{"formula": "Ti2IrRh9", "sg": "P4/mmm", "case": "neutral V_Ir defect, 48 atoms/cell", "xc": "PBEsol", "density of states N(E) averaged over approximately EF ± 0.4 eV [states/eV per atom]": 0.918}
{"formula": "CsK3Ac4Cl16", "sg": "R-3m", "xc": "PBEsol", "CBM effective mass [m₀]": 0.98}
{"formula": "Ge3SSeTe", "sg": "Cm", "xc": "PBEsol", "remark": "doubtful: the gap is so narrow that the bands may be inverted", "hole effective mass (harmonic mean over directions) [m₀]": 0.069}
{"formula": "NiNbO4", "sg": "I41md", "case": "(110) surface plane, 9.3 Å thick", "xc": "PBEsol", "conduction band minimum below the vacuum level [eV]": 6.68}
{"formula": "CdHgTe2", "sg": "Pm", "case": "neutral V_Cd defect (site 1 of 3), 24 atoms/cell", "xc": "MS0", "calculated energy of the lowest unoccupied state relative to the highest occupied state [eV]": 0.000}
{"formula": "Y3Cu2Ag", "sg": "P4/mmm", "xc": "r²SCAN", "calculated energy gap [eV]": 0.00}
{"formula": "MgPb2S2Se", "sg": "P3m1", "case": "(11-20) surface plane, 8.1 Å thick", "xc": "HSE06", "mean distance to the closest neighbouring atom [Å]": 2.616, "slab thickness d between the centres of the outermost atoms [Å]": 6.832, "shortest interatomic distance [Å]": 2.440}
{"formula": "LaAg6Al6", "sg": "C2/m", "case": "neutral Al_Ag defect (site 1 of 3), 26 atoms/cell", "xc": "HSE06", "density of states N(E) averaged over approximately EF ± 0.4 eV [states/eV per atom]": 0.273}
{"formula": "Cs2NaLaBr5Cl", "sg": "I4mm", "xc": "PBEsol", "theoretical density [g/cm^3]": 3.886, "mean distance to the closest neighbouring atom [Å]": 3.044, "a [Å]": 8.129, "length of lattice vector c [Å]": 11.16, "average bond length from Cl to its 2 closest atoms [Å]": 2.710, "average bond length from Br to its 2 closest atoms [Å]": 2.874}
{"formula": "Ag2Al2STe3", "sg": "C2", "xc": "OFR2", "CBM effective mass [m₀]": 0.16}
{"formula": "Na5HCl4", "sg": "I4/mmm", "case": "neutral F_i defect, 30-atom supercell, referenced to the pure elements", "xc": "PBEsol+D3(BJ)", "remark": "doubtful: it includes the strain energy of another functional's geometry", "energy of formation [eV]": -0.70}
{"formula": "La4SbSe3", "sg": "Pmmm", "case": "Cl_Se defect (site 2 of 2), 1 of 12 replaced", "xc": "PBEsol", "substitutional energy [eV]": 0.70}
{"formula": "Pt2In3", "sg": "P-3m1", "case": "Hf_In defect (11-fold site), 16.7% Hf-doped", "xc": "r²SCAN", "density of states N(E) averaged over approximately EF ± 0.4 eV [states/eV per atom]": 0.270}
{"formula": "magnesium iodide (MgI2)", "sg": "P3m1", "case": "atomically thin sheet, thickness 1 layer", "xc": "GW (G0W0 from r2SCAN)", "calculated min. direct gap [eV]": 6.925}
{"formula": "Hf4C2AsS", "sg": "P-6m2", "xc": "r²SCAN", "formation enthalpy [eV/atom]": -1.33}
{"formula": "CuGaTi2O6", "sg": "R3", "case": "Mn_Cu defect, 1 of 4 replaced", "xc": "r²SCAN", "total spin magnetic moment of the cell [μ_B]": 4, "maximum site-projected spin moment [μ_B]": 4.434}
{"formula": "NbW3S5Te3", "sg": "P3m1", "case": "As substituting for S (site 3 of 5), 1 in 15", "xc": "HISS", "remark": "doubtful", "density of states N(E) averaged over approximately EF ± 0.4 eV [states/eV per atom]": 0.283}
{"formula": "SnSi4C", "sg": "Cm", "case": "neutral V_C defect (next to 4 Si), 36 atoms/cell", "xc": "PBEsol", "density of states N(E) averaged over approximately EF ± 0.4 eV [states/eV per atom]": 0.211}
{"formula": "HfGe", "sg": "Cmcm", "case": "(001) surface plane, 9.6 Å thick", "xc": "PBEsol", "density of states N(E) averaged over approximately EF ± 0.2 eV [states/eV per atom]": 0.339}
{"formula": "Sr3Cu4Al2", "sg": "C2/m", "xc": "HSE06", "calculated energy gap [eV]": 0.00}
{"formula": "ZnFePO5", "sg": "P-1", "case": "Sb_P defect, 1 of 4 replaced", "xc": "PBEsol", "substitutional energy [eV]": 4.71}
{"formula": "Heusler NbCo2Al", "case": "(110) surface plane, 8.3 Å thick", "xc": "HSE06", "magnetic moment [Bohr magnetons per atom]": 0.50}
{"formula": "ScIn2GaN4", "sg": "R3m", "case": "Mg_In defect (site 2 of 2), 1 of 8 replaced", "xc": "r2SCAN+rVV10", "substitutional energy [eV]": -1.03}
{"formula": "PtGeSb", "sg": "P21/c", "case": "(001) surface plane, 11.7 Å thick", "xc": "LDA", "density of states N(E) averaged over approximately EF ± 0.2 eV [states/eV per atom]": 0.304}